| compound | symmetry | method | result | expt. |
|---|---|---|---|---|
| Rb2NaOsO6 | Imm2 | DFT (r2SCAN) | mass density 5.18 g cm⁻³; E<sub>compound</sub> − E<sub>competing</sub> phases -4 meV atom⁻¹; cohesive energy 4.19 eV per atom | - |
| tetragonal MnCuKF<sub>6</sub> | I4/mmm | r²SCAN+U | mass density 3.60 g cm⁻³; E<sub>compound</sub> − E<sub>competing</sub> phases 39 meV atom⁻¹; total density of states (TDOS) at E<sub>F</sub> 0.14 per eV per atom | - |
| tetragonal magnesium cobalt hydride | - | DFT (r2SCAN) | mass density 2.93 g cm⁻³; E<sub>compound</sub> − E<sub>competing</sub> phases -59 meV atom⁻¹; cohesive energy 2.78 eV per atom | density 2.882 g/cm³ |
| B2 HfCo | Pm-3m | DFT (r2SCAN) | mass density 12.39 g cm⁻³; cohesive energy 5.96 eV per atom; total density of states (TDOS) at E<sub>F</sub> 0.38 per eV per atom | - |
| monoclinic Bi<sub>2</sub>Ag<sub>2</sub>LiCs<sub>3</sub> | C2/m | r²SCAN+rVV10 | mass density 5.65 g cm⁻³; cohesive energy 2.34 eV per atom | - |
| orthorhombic AgLi<sub>2</sub>F<sub>4</sub> | Aea2 | DFT (r2SCAN) | mass density 3.69 g cm⁻³; E<sub>compound</sub> − E<sub>competing</sub> phases 64 meV atom⁻¹; cohesive energy 3.68 eV per atom | - |
| orthorhombic Ni<sub>3</sub>La<sub>3</sub>SbAs<sub>2</sub> | Cmcm | DFT (PBE) | mass density 7.30 g cm⁻³; E<sub>compound</sub> − E<sub>competing</sub> phases 10 meV atom⁻¹; cohesive energy 4.96 eV per atom; total density of states (TDOS) at E<sub>F</sub> 0.35 per eV per atom | - |
| trigonal FeNiBe<sub>2</sub>O<sub>4</sub> | P-3m1 | r²SCAN+U | mass density 4.57 g cm⁻³; E<sub>compound</sub> − E<sub>competing</sub> phases 224 meV atom⁻¹; total density of states (TDOS) at E<sub>F</sub> 0.12 per eV per atom | - |
| tetragonal Zn<sub>2</sub>AsI | I-42d | r²SCAN+rVV10 | mass density 5.16 g cm⁻³; E<sub>compound</sub> − E<sub>competing</sub> phases 3 meV atom⁻¹; cohesive energy 2.35 eV per atom | - |
| NaSr2ReO6 | P21/c | DFT (r2SCAN) | mass density 5.92 g cm⁻³; E<sub>compound</sub> − E<sub>competing</sub> phases -30 meV atom⁻¹; cohesive energy 5.45 eV per atom | - |
| orthorhombic Ni<sub>4</sub>MnTh | Cccm | DFT (r2SCAN) | mass density 9.98 g cm⁻³; cohesive energy 4.99 eV per atom; total density of states (TDOS) at E<sub>F</sub> 0.512 per eV per atom | - |
| anti-Th3P4-type Bi<sub>3</sub>Gd<sub>4</sub> | - | r²SCAN+rVV10 | mass density 9.95 g cm⁻³; E<sub>compound</sub> − E<sub>competing</sub> phases -27 meV atom⁻¹; cohesive energy 4.56 eV per atom; total density of states (TDOS) at E<sub>F</sub> 0.21 per eV per atom | - |